DFT (r2SCAN) predicts that an O atom (bonded to 1 In, 1 Ga and 1 Zn; 1.96 Å from the defect) at an O vacancy holding two H (charge +2; as one H on metal and a hydroxyl; the missing O was bonded to 2 In, 1 Ga and 1 Zn; nearest metals Ga at 1.7 Å, Zn at 2.0 Å, In at 2.6 Å, In at 2.9 Å and Ga at 3.1 Å) in low-density amorphous structure of InGaZnO4 at 5.53 grams per cubic centimetre (remark: such values missed their lab check; a learned potential made the glass) has a ¹⁷O QCC (C_Q) of -4.55 MHz and an EFG tensor asymmetry of 0.83.
hybrid DFT (HSE06) predicts that substitutional defect Re_W in an unsupported 2H-WSe2 sheet one monolayer thick (remark: such sites, shapes and spins missed their lab check) has a total magnetic moment (spin only) in charge state -1 of 0.0 Bohr magnetons, a nearest-neighbor Re–Se distance in charge state -1 of 2.44 Å and a Bader partial charge on the Re atom, cell charge -1 of 0.63 e.
LAK on r2SCAN geometries predicts that an O atom (bonded to 2 In, 1 Ga and 1 Zn; 2.69 Å from the defect) at interstitial H (charge +1; as a hydroxyl; nearest metals Ga at 2.4 Å, In at 2.6 Å, In at 2.9 Å, In at 2.9 Å and In at 3.1 Å) in amorphous In-Ga-Zn oxide (In:Ga:Zn = 3:2:1) (remark: such values missed their lab check; a learned potential made the glass; includes a lasting rearrangement of the glass; the sign means little, as η is near 1) has a ¹⁷O QCC (C_Q) of -2.48 MHz.
DFT (r2SCAN) predicts that the oxygen-carbon pair (O_{i}–C_{Si}) in alpha-quartz SiO2 (charge 0, C1 symmetry, atom: the defect's C, with 4 O as neighbours) has an Einstein wavenumber ν̃_E in the stiffest direction with the remaining atoms held fixed of 1014 cm^-1, a middle principal Einstein frequency of the atom with the rest of the lattice held fixed of 964 cm^-1 and a lowest principal Einstein frequency of the atom with the rest of the lattice held fixed of 942 cm^-1.
CCSD(T)//ωB97X-D3(BJ) gives the gas-phase ion-pair dissociation e⁻ + HfOCl → HfO⁺ + Cl⁻ + e⁻ (remark: not checked against measurements) a thermochemical threshold Eth(0 K) of 8.46 eV.
rev-vdW-DF2 predicts that BHBr2(a) → BBr2(a) + H(a) on the Mo(321) facet has a dTS(B-H), breaking bond of 1.89 Å, a ν‡ (magnitude of the imaginary frequency, fixed slab) of 847 cm^-1, a Q_ads^TS (Bader, net) of -1.00 e and a ZPVE correction to the forward barrier height of -0.11 eV.
r2SCAN+rVV10 gives HfO2:Ce (Pca2₁, Ce on 6.25% of cation sites) ((111) film at 0% biaxial strain, one quasi-random Hf30Ce2O64 cell, uniform polarization reversal with oxygen crossing the cation planes, through Pbcm) (remark: this method missed its lab check; real films switch at far lower fields) an intrinsic coercive field from max. dE/dP along the path, forward switching of 17.3 MV/cm and a theoretical intrinsic coercivity from the steepest slope of the polarization-reversal path, backward of 17.4 MV/cm.
RPBE//rev-vdW-DF2 predicts that the CH2C(CH2)O adsorbate on Ru(10-15) (remark: the same calculation in rev-vdW-DF2 missed its lab check) has a formation energy E_f with respect to gaseous CH4, H2O and H2 of 2.99 eV.
PBEsol ΔSCF on r2SCAN geometries gives Si on Hf's site next to Sn on Hf's site in monoclinic HfO2 [P21/c] (charge -2, atom: Si with 4 O at 1.63 to 1.71 Å, part of the defect) (remark: such values missed their lab check; the frozen core may make Si's shifts 10 to 20% too large) a Si 2p XPS chemical shift vs. Si on the Hf site (q = 0) of -0.63 eV.
RPBE//rev-vdW-DF2 gives the decomposition of chemisorbed or physisorbed CH3CCHCCH2 to surface-bound CH2CCHCCH2 and H on Ni/Si-terminated NiSi(111) (remark: not checked against measurements) a ΔE_rxn (species adsorbed separately) of 0.04 eV.
HSE06 on r2SCAN geometries predicts that an O atom (neighbours Ga at 1.85 Å (which has 3 O), Ga at 1.86 Å (4 O), Zn at 2.08 Å (4 O); 2.98 Å from the defect) at an O vacancy (charge +1; the missing O was bonded to 2 Ga and 2 Zn; nearest metals Ga at 1.9 Å, Zn at 2.4 Å, Zn at 2.4 Å, Ga at 2.7 Å and Ga at 3.5 Å) in amorphous indium gallium zinc oxide with an atomic ratio of In:Ga:Zn = 1:3:6 (remark: not checked against measurements; a learned potential made the glass; this form is never the stable one in HSE06) has a ¹⁷O Fermi contact term of -54.5 MHz, an oxygen-17 principal hyperfine parameter A of smallest magnitude of -41.8 MHz, an intermediate-magnitude ¹⁷O A-tensor principal component of -42.8 MHz and a principal ¹⁷O HFCC (largest in magnitude) of -79.0 MHz.
r2SCAN+rVV10 gives a Cl atom (bonded to Si of the surface; one of 3 alike) of reacted PCl3 (split into P (on Si) and 3 × Cl (on Si)) on clean Si(100)-p(2×2) surface with asymmetric dimers (coverage 0.85 per nm²) (remark: other products may be lower) a length of the Cl-Si bond to the substrate of 2.07 Å and a height h above the top non-H atom of the adsorbate-free slab of 1.7 Å.
harmonic transition-state theory on r2SCAN+rVV10//rev-vdW-DF2 predicts that the elementary step Rh(CH2CHCH2)2* → Rh(CH2CHCH2)* + CH2CHCH2* on RhAl(110) with mixed Al/Rh termination (remark: the same calculation in rev-vdW-DF2 missed its lab check on barriers) has a log10(kf/s⁻¹) at 200 °C of 5.6, a log10(kf/s⁻¹) at 300 °C of 7.1, a log10(kf/s⁻¹) at 400 °C of 8.2 and a log10 of the reverse reaction rate per site in s⁻¹ at unit coverages and 300 °C of 7.8.
transition-state theory on ωB97M-V//r2SCAN+rVV10 gives the reaction Ru(tmm)(CO)3 → Ru(tmm)(CO)2* + CO (Ru(tmm)(CO)3 = tricarbonyl(trimethylenemethane)ruthenium) at a full inhibitor layer of benzenethiol (bound by PhSH + NH2* → C6H5S* + NH3; 3.4 per nm²) on amorphous Si3N4 with 4.3 NH2 and 4.3 NH per nm² (1.16 nm² cell, gas at 10 Pa) (remark: not checked against measurements; a higher saddle may lie on the way; from a constrained structure, not a true saddle; its edge-sharing tetrahedra may be unusually reactive; one patch of a glass that a learned potential made; the slab has a lower form; with estimated vibrations) a log10 of the site-normalised net rate (s⁻¹) at 150 °C, parallel reactions not considered of -28.3, a log10 of the site-normalised net rate (s⁻¹) at 250 °C, parallel reactions not considered of -23.0 and a log10 of the site-normalised net rate (s⁻¹) at 350 °C, parallel reactions not considered of -19.3.
scalar-relativistic r2SCAN predicts that a pair of neutral Ti and Ta atoms in vacuum (lowest electronic state found, the interaction energy over the bare nuclei's repulsion) (remark: not checked against measurements; r2SCAN's free Ti atom has a configuration that isn't the lowest in CCSD(T); lacks spin-orbit coupling, which matters here) has a screening function φ(1 Å) of 0.00549, a screening function φ(1.1 Å) of 0.00366, a screening function φ(1.2 Å) of 0.00238, a screening function φ(1.3 Å) of 0.00148, a screening function φ(1.4 Å) of 0.000863 and a screening function φ(1.5 Å) of 0.000446.
transition-state theory on rev-vdW-DF2//r2SCAN+rVV10 gives the reaction [C6H3N3]H* + RuO4 → [C6H3N3]ORuO2(OH)* at a full inhibitor layer of benzotriazole (bound by benzotriazole → C6H4N3* + ½ H2; 4.7 per nm²) on bare Cu(111) (1.48 nm² cell, gas at 10 Pa) (remark: not checked against measurements; from a constrained structure, not a true saddle; with estimated vibrations) a log10 of the back-reaction rate constant in s⁻¹ at 250 °C of -2.8 and a lg of the reactive collision probability at the surface at 250 °C of -5.4.
hybrid DFT (HSE06) gives La replacing Si in the Mo(110) / a-SiO2 / Mo(110) stack with 1.8 O atoms per nm² in excess (3.9 Å from the electrode's outer plane at interface 1, in the amorphous SiO2, at a site bonded to 4 O, 8.9×10¹³ per cm²) (remark: one site in one model; the defect moves or rebonds away from this site; includes a wider rearrangement of the stack; a hybrid's energy for a metal is a doubtful reference; not checked against measurements) a formation energy at the electrode's Fermi level (against double hcp La and Si) of -4.07 eV.
r2SCAN+rVV10 gives TiCl4 adsorbed on bare bixbyite In2O3(111) (coverage 0.56 per nm², intact) (remark: partly dissociated, with a bond stretched by over 18%; at best metastable, as a reacted form is lower in r2SCAN+rVV10; a bond of the surface opens) a minimum Cl-In distance between adsorbate Cl and surface In of 2.64 Å, a minimum Ti-O distance between adsorbate Ti and surface O of 1.75 Å and a largest-magnitude change in Ti-Cl bond length on adsorption (signed) of 0.580 Å.
transition-state theory on optB88-vdW//r2SCAN+rVV10 (no better than guessing on published processes) predicts that the initial uptake of WF6 with no inhibitor on Cu2O(100) with 5.6 bridging OH per nm² (a model of copper's native oxide) versus amorphous SiO2 with 4.1 OH per nm² (precursor at 10 Pa) (remark: r2SCAN+rVV10 missed its lab check on sticking probabilities; first steps on ideal surfaces, not a film's selectivity; one patch of a glass that a learned potential made; the slab has a lower form; this approach missed its lab check on selectivity) has a base-10 logarithm of the oxidized-Cu-to-SiO2 uptake rate ratio at 250 °C of 2.2, a base-10 logarithm of the oxidized-Cu-to-SiO2 uptake rate ratio at 400 °C of 2.0 and a base-10 logarithm of the oxidized-Cu-to-SiO2 uptake rate ratio at 550 °C of 1.8.
B3LYP-D4/C-PCM gives the intermediate in the aqueous cleavage of the B-O bond of B(OH)2-OSi(OH)3 (a cluster model of borosilicate glass) by HO2⁻ (keeping its O-O bond) (3 further explicit waters, etchant at 1 mol/L, associative path; at this point: adduct) a B(central)–O(leaving) bond length of 1.466 Å.
ωB97M-V//ωB97X-D3(BJ) predicts that the gas-phase dissociation BMe2Cl⁻ → BMeCl + CH3⁻ (remark: not checked against measurements; the ion is at best metastable) has a reaction energy for dissociation at 0 K of 4.02 eV.
r2SCAN+rVV10 gives a vacuum-separated ZrO2 (101) slab containing 8 cation planes and constructed from the non-centrosymmetric orthorhombic structure (space group Pca2_1) (polar axis c, with 4 H2O taken up on each face per 37 Å² cell) (remark: not checked against measurements) an energy of the parent bulk crystal relative to the bulk monoclinic (P21/c) phase of 34.8 meV per cation.
hybrid DFT (HSE06) gives interstitial O in beta-Ga2O3 [C2/m] (charge +1, spin 1/2, about C1 symmetry, nucleus: Ga with 4 O at 1.79 to 2.05 Å, 2.39 Å from the atom with the most spin) (remark: the isotropic part lacks core polarization) an isotropic hf interaction constant a of ⁶⁹Ga of -6.65 MHz and an anisotropic part (A∥ − a_iso)/2 of the ⁶⁹Ga hyperfine interaction of 1.05 MHz.
PBEsol ΔSCF on r2SCAN+rVV10 geometries gives an N atom (bonded to 2 H and N) of intact adsorbed N2H4 on pristine α-Al2O3(0001) (coverage 0.73 per nm²) (remark: not checked against measurements) a N 1s binding energy minus that of N bonded to 2 H and N in gaseous N2H4 of -0.19 eV.
DFT (PBEsol) predicts that the tetragonal (P42/nmc) phase of ZrO2 doped with Lu on 6.25% of cation sites, with 1.56% of the O sites vacant for charge compensation (stress-free, one quasi-random Zr30Lu2O63 cell) (remark: the same calculation in r2SCAN+rVV10 missed its lab check) has an energy referenced to the polar Pca21 structure of 2.6 meV per formula unit.
r2SCAN+rVV10 gives a free-standing rutile (P42/mnm) SnO2(001) slab with 7 cation layers (bare) (remark: the same calculation in HSE06 missed its lab check; the k-mesh can miss a band edge) an ionisation energy from the bulk band edge (mean of both faces) of 6.64 eV.
r2SCAN+rVV10 gives Rh 2-mer on monolayer hexagonal BN (unreacted with the surface) (remark: this method missed its lab check) an energy of the heaped or upright form less the flat-lying form of 0.29 eV.
hybrid DFT (HSE06) gives Cu on C's site in C [Fd-3m] (neutral, 3 unpaired electrons) (remark: from a small supercell, whose images affect the defect strongly) a d(Cu–C) for the 4 closest C atoms of 1.78 Å and a radial force constant kr between Cu and each of its 4 nearest C neighbours of 20.6 eV/Å².
hybrid DFT (HSE06) gives B on Dy's site in Dy2O3 [Ia-3] (on the 8a site with 6 O neighbours at a mean 2.28 Å) (remark: the host's gap may be too narrow; 4f levels left out) a (+/0) level relative to the valence band maximum of 0.96 eV, a donor ionization energy (+/0) of 4.51 eV, an acceptor ionization energy (0/-) of 5.06 eV and a (0/-) level's depth below the conduction band minimum of 0.41 eV.
PW6B95-D3(BJ)//ωB97X-D3(BJ) gives the reaction TaCl5(g) + SiH2Cl2(g) → Ta(SiHCl2)Cl4(g) + HCl(g) (remark: not checked against measurements) an enthalpic barrier at 298 K from infinitely separated reactants along the singlet reaction path of 140.5 kJ mol⁻¹.
ωB97M-V//ωB97X-D3(BJ) gives the gas-phase ion-pair formation e⁻ + Ni(CO)(CNMe) → Ni(CO)⁺ + CNMe⁻ (as loosely held pieces) + e⁻ (CNMe: methyl isocyanide) (remark: not checked against measurements; unsure, as CCSD(T) disagrees; the double hybrid and the other functionals disagree) a thermochemical threshold Eth(0 K) of 9.24 eV.
transition-state theory on RPBE//r2SCAN+rVV10 gives the etch step *Ti + *Cl → TiCl(g) (the Ti is an adatom, and takes Cl from the terrace) on Ti(0001) with a terrace Cl coverage of 0.8 nm⁻² (1.19 nm² cell) (remark: not checked against measurements; its electronic state is in doubt; r2SCAN+rVV10's magnetism here may be an artefact; the products lie above the transition state; the saddle may be that of another motion) a lg(k/s⁻¹) for passage over the barrier at 25 °C of 9.4, a lg(k/s⁻¹) for passage over the barrier at 250 °C of 10.7 and a lg(k/s⁻¹) for passage over the barrier at 600 °C of 11.4.